reaction MoF₅* + SiI₃* → MoF₄* + SiFI₃* on the Si-terminated tetragonal MoSi₂(112) surface | rev-vdW-DF2 (remark: this method puts whole depositions too far uphill; an adsorbate has partly split) | reaction energy (each species adsorbed separately): -0.68 eV
single gas-phase pair of neutral Tc and Cs atoms, lowest electronic state found, relative to the separate atoms | scalar-relativistic r2SCAN (remark: not checked against measurements; r2SCAN's free Tc atom has a configuration that isn't the lowest in CCSD(T)) | interaction energy (1.1 Å apart): 178.2 eV | interaction energy (1.2 Å apart): 117.9 eV | interaction energy (1.3 Å apart): 77.73 eV | interaction energy (1.4 Å apart): 51.10 eV | interaction energy (1.5 Å apart): 33.47 eV | interaction energy (1.6 Å apart): 21.74 eV
reaction Pt(MeCp)(CH3)2* → Pt(MeCp)(CH3)* + CH3* on Si-terminated PtSi(011) (axes b < a < c) | optB88-vdW//rev-vdW-DF2 (remark: the same calculation in rev-vdW-DF2 missed its lab check; the barrier may be far too high, as the path may not begin at the reactant's lowest pose) | activation barrier from the adsorbed reactant: 0.82 eV
LaNi₅P₃ (space group Cmcm, No. 63), r2SCAN structure, axes a < c < b | LAK | product ρλ of resistivity and mean free path (constant mean free path, along a): 14.6 ×10⁻¹⁶ Ω m² | product ρλ of resistivity and mean free path (constant mean free path, along b): 21.3 ×10⁻¹⁶ Ω m² | product ρλ of resistivity and mean free path (constant mean free path, along c): 20.0 ×10⁻¹⁶ Ω m² | product ρλ of resistivity and mean free path (constant mean free path, from the conductivity's mean over directions): 18.2 ×10⁻¹⁶ Ω m²
gas-phase reaction MoOF4 + H2 → Mo(O)HF3 + HF | transition-state theory on PBE0-D3(BJ) (remark: not checked against measurements) | log10 of the rate per molecule in s⁻¹ under 100 Pa of the co-reactant (200 °C): -13.0 | log10 of the rate per molecule in s⁻¹ under 100 Pa of the co-reactant (300 °C): -10.0 | log10 of the rate per molecule in s⁻¹ under 100 Pa of the co-reactant (400 °C): -7.9
beta-Si3N4 (space group P63/m), interstitial Fe, charge -2, spin 1, about Cs symmetry, nucleus: Si with 4 N at 1.80 to 1.82 Å and 1 Fe at 2.42 Å, 2.42 Å from the atom with the most spin | DFT-HSE06 | net spin on the atom (in its Voronoi cell): -0.071 electrons | net s spin on the atom (in its PAW sphere): -0.012 electrons | net p spin on the atom (in its PAW sphere): -0.020 electrons | net d spin on the atom (in its PAW sphere): -0.010 electrons
ZrF₄ bulk phase (space group C2/c), etch reaction ZrF4(s) + 4 HCOOH(g) → Zr(HCOO)4(g) + 4 HF(g) | RPBE//r2SCAN+rVV10 (remark: only r2SCAN+rVV10 has a lab check's verdict) | overall reaction energy per atom removed: 2.22 eV
amorphous indium gallium oxide with an atomic In:Ga ratio of 1:2, O atom (bonded to 1 In and 2 Ga; 2.61 Å from the defect) at interstitial H (charge +1; as a hydroxyl; nearest metals Ga at 2.4 Å, Ga at 2.4 Å, Ga at 2.7 Å, Ga at 2.8 Å and Ga at 3.0 Å) | HSE06 on r2SCAN geometries (remark: such values missed their lab check; a learned potential made the glass; includes a lasting rearrangement of the glass) | quadrupole coupling C_Q of ¹⁷O: 5.31 MHz
single gas-phase pair of neutral Br and W atoms, lowest electronic state found, head-on collision, by centre-of-mass energy | scalar-relativistic PBE0 (remark: not checked against measurements) | distance of closest approach (at 300 eV): 0.919 Å | distance of closest approach (at 1000 eV): 0.679 Å | distance of closest approach (at 3000 eV): 0.503 Å
gaseous Fe(NO)2, name: dinitrosyliron | ωB97M-V//ωB97X-D3(BJ) (remark: not checked against measurements; spin-contaminated) | vertical electron affinity: 1.69 eV
the coincidence interface of Ru(0001) with Ta-terminated WC-type TaN(0001), matched at 16:13 surface cells, rotated by 13.9°, TaN strained by 2.2% and 2.2% | RPBE (remark: the same calculation in r2SCAN missed its lab check; an idealized interface) | work of adhesion: 4.86 J/m²
gas-phase dissociative ionization e⁻ + Ge(O)Me → GeO + CH3⁺ + 2 e⁻ | PBE0-D3(BJ)//ωB97X-D3(BJ) (remark: not checked against measurements) | thermochemical threshold energy at 0 K: 10.69 eV
single gas-phase pair of neutral Kr and Ag atoms, lowest electronic state found, relative to the separate atoms | scalar-relativistic MP2 (remark: not checked against measurements; less sure, as one determinant describes the pair poorly) | interaction energy (0.6 Å apart): 1392.1 eV
substitutional Mg on one Si site 0.4 Å below the Si-terminated TaSi₂(101̄2) surface | rev-vdW-DF2 | height of Mg above the clean surface's top atoms: 0.16 Å | displacement of Mg from the lattice site: 0.55 Å | distance from Mg to the nearest Si: 2.83 Å | distance from Mg to the nearest Ta: 2.99 Å | Bader charge of Mg: 1.16 e | largest displacement of a host atom: 0.14 Å
h-boron nitride (space group P6₃/mmc, No. 194), B-site Mo (MoB) | r2SCAN+rVV10 (remark: the spin is unsure) | unpaired electrons (charge +2): 1 | unpaired electrons (charge +1): 2 | unpaired electrons (charge -1): 0.0 | unpaired electrons (charge -2): 1 | local moment on the Mo atom (charge +2, in its PAW sphere): 0.83 μB | local moment on the Mo atom (charge +1, in its PAW sphere): 1.59 μB
gaseous SnCl3(OPh)⁻, doublet, anion of: trichloro(phenoxo)tin | ωB97X-D3(BJ) | highest Hirshfeld spin population on one Cl atom: 0.22 | Hirshfeld spin population on the phenoxo ligand: 0.03
4H-silicon carbide, Fe interstitial (Feᵢ), 4H polytype, charge 0, spin 1, about C3v symmetry, nucleus: C with 4 Si at 1.81 to 1.96 Å and 1 Fe at 2.05 Å, 2.05 Å from the atom with the most spin, mean of 3 alike | DD-PBE0 on HSE06 geometries | isotropic ¹³C hyperfine coupling a: -1.28 MHz | axial ¹³C hyperfine coupling b (A∥ = a + 2b): 1.76 MHz | net spin on the atom (in its Voronoi cell): 0.014 electrons
gas-phase dissociation GeCl3(OtBu)⁺ → GeCl3 + OtBu⁺ (rearranged) | ωB97M-V//ωB97X-D3(BJ) (remark: not checked against measurements; the ion is at best metastable) | dissociation energy at 0 K: -0.17 eV
polar orthorhombic (Pca21) ZrO2 with La on 12.5% of the cation sites, Ge on 6.25% of the cation sites and compensating vacancies on 3.12% of the O sites, stress-free, one quasi-random Zr26La4Ge2O62 cell, uniform polarization reversal with oxygen crossing the cation planes, through Pbcm | DFT-PBEsol (remark: not checked against measurements; the polar phase is strongly distorted; a more distorted form of the stress-free polar phase is lower; includes an atom's hop to another site) | switching barrier: 180.3 meV per formula unit | energy of the reversed state relative to the start, with the dopants left in place: 28.6 meV per formula unit | spontaneous polarization (half the charge switched along c): 73.2 μC/cm²
one Mo atom on free-standing monolayer h-BN with a single N vacancy | HSE06+rVV10 on r2SCAN+rVV10 geometries (remark: the same calculation in r2SCAN+rVV10 missed its lab check) | binding energy (at its deepest site, against the free atom, positive if bound): 3.72 eV | energy relative to the free atom (at the transition state for passing through): -0.42 eV | energy relative to an adatom on the pristine sheet (at its deepest site): -3.49 eV | energy relative to an adatom on the pristine sheet (at the transition state for passing through): -0.19 eV
RuCl3(ads) → RuCl2(ads) + Cl(ads) on Al-terminated RuAl(100) | harmonic transition-state theory on r2SCAN+rVV10//rev-vdW-DF2 (remark: the same calculation in rev-vdW-DF2 missed its lab check on barriers) | log10 of the backward rate constant in s⁻¹ (300 °C, per site at unit coverages): 7.0
hydroxyl-covered monoclinic ZrO₂(1̄11) with a bridging OH density of 4.5 × 10¹⁴ cm⁻², surface Zr atom (bonded to 8 O; 1.9 Å below the adsorbate-free surface's top heavy atom) beside intact adsorbed HCOOH, coverage 0.75 per nm² | PBEsol ΔSCF on r2SCAN+rVV10 geometries (remark: its lab check passed, but had no case like this; at best metastable, as a reacted form is lower; a bond of the surface opens; less sure for a transition metal in a compound) | core-level Zr 3d5/2 binding-energy shift (relative to the substrate's own line): 0.20 eV
F-43m 3C-SiC with Te impurities filling 6.25% of the C sites (N_Te = 3.0×10²¹ cm⁻³), periodic array of neutral dopants, at the undoped r2SCAN lattice, no spin-orbit coupling | TASK on r2SCAN geometries (remark: not checked against measurements) | Fermi level above the conduction band edge (undoped host with as many electrons in jellium): 1.538 eV
amorphous GeS2, one H2 molecule, at one cell's lowest site, centred 3.29 Å from the nearest atom of the undisturbed glass, closest contact H to S 3.15 Å | rev-vdW-DF2 on r2SCAN+rVV10 geometries (remark: not checked against measurements; a learned potential made the glass) | solution energy (from the free gas, negative if bound): -0.13 eV
acidic Si–O hydrolysis (cluster: Si(OH)₃-OSiH₃, model for: SiO₂, etchant: aq. H₃O⁺), 3 further explicit waters, etchant at 1 mol/L, associative path | r2SCAN-D4/SMD//B3LYP-D4 (remark: this method missed its lab check; probably too high, as the hydronium must stay beside the bond) | Gibbs energy of the reactant complex relative to the separated reactants (25 °C): 20.3 kJ/mol | Gibbs energy of the first transition state relative to the separated reactants (Si-O forms and H transfer, 25 °C): 81.3 kJ/mol | Gibbs energy of the intermediate relative to the separated reactants (adduct, 25 °C): 80.9 kJ/mol | Gibbs energy of the second transition state relative to the separated reactants (Si-O breaks and H transfer, 25 °C): 78.6 kJ/mol | Gibbs energy of the product complex relative to the separated reactants (25 °C): 41.0 kJ/mol
anatase-type TiO₂ containing 1 interstitial H and 1 Ti-site In for every 8 formula units, lowest arrangement found, stress-free, space group Cm, the ideal anatase cell's axes a ≤ b | PBEsol on r2SCAN+rVV10 geometries (remark: not checked against measurements) | mean Born effective charge of O along a: -3.14 e | mean Born effective charge of O along b: -2.82 e | mean Born effective charge of O along c: -2.66 e | mean Born effective charge of H along a: 0.79 e | mean Born effective charge of H along b: 0.38 e | mean Born effective charge of H along c: 0.37 e
amorphous WO₃ with 4.1 × 10¹⁴ OH/cm² (model of W native oxide), HfCl4 adsorbed on a full inhibitor layer of acetic acid (bound by AcOH + OH* → C2H3O2* + H2O; 3.4 per nm²), 1.46 nm² cell, gas at 10 Pa | transition-state theory on r2SCAN+rVV10 (remark: not checked against measurements; one patch of a glass that a learned potential made; with estimated vibrations) | log10 of the equilibrium fractional coverage by the intact molecule, ignoring reactions (250 °C): -0.9
gas-phase dissociative electron attachment e⁻ + c-C4H8 → C4H7 (SMILES [CH]1CCC1) + H⁻, parent molecule: cyclobutane | CCSD(T)//ωB97X-D3(BJ) (remark: not checked against measurements) | thermochemical threshold energy at 0 K: 3.50 eV
InGaZnO₄ in a low-density amorphous state at 5.53 g/cm³, O atom (bonded to 1 Ga and 2 Zn; 2.49 Å from the defect) at an O vacancy holding two H (charge 0; as two H on metals; the missing O was bonded to 2 In and 2 Zn; nearest metals In at 2.0 Å, Zn at 2.2 Å, In at 2.3 Å, Zn at 2.5 Å and Zn at 3.5 Å) | DFT-r2SCAN (remark: not checked against measurements; a learned potential made the glass; with the core hole its sign may differ) | initial-state O 1s binding-energy shift (relative to its element's mean in the defect-free film): -0.08 eV | initial-state O 1s binding-energy shift (relative to the same atom without the defect): 0.26 eV
a-InGaZnO (In:Ga:Zn = 5:1:6), In atom (bonded to 5 O; 3.72 Å from the defect) at an O vacancy holding one H (charge +1; as H on metal; the missing O was bonded to 1 In and 3 Zn; nearest metals Zn at 1.8 Å, In at 2.1 Å, Zn at 2.4 Å, Zn at 2.4 Å and In at 3.6 Å) | DFT-r2SCAN (remark: not checked against measurements; a learned potential made the glass; without the cell's charged background, about 0.2 eV higher per unit of positive charge; with the core hole its sign may differ) | initial-state In 1s binding-energy shift (relative to its element's mean in the defect-free film): 0.37 eV | initial-state In 1s binding-energy shift (relative to the same atom without the defect): 0.03 eV
O interstitial in amorphous In-Ga-Zn-O (In:Ga:Zn = 2:3:1), at a site where it rests at charge 0 as a peroxide ion, with O bonded to Ga at 1.89 Å, In at 2.37 Å, and O bonded to Ga at 1.94 Å, In at 2.20 Å | DD-PBE0 (remark: a learned potential made the glass; not checked against measurements, and a related check on crystals missed; one site in one model) | transition level below conduction band (0/-2): 1.28 eV | transition level above valence band (0/-2): 2.26 eV
ZrF₄ bulk phase (space group C2/c), etch reaction ZrF4(s) + CH3OH(g) → ZrF3(OCH3)(g) + HF(g) | ωB97M-V//r2SCAN+rVV10 (remark: only r2SCAN+rVV10 has a lab check's verdict) | overall reaction energy per atom removed: 2.97 eV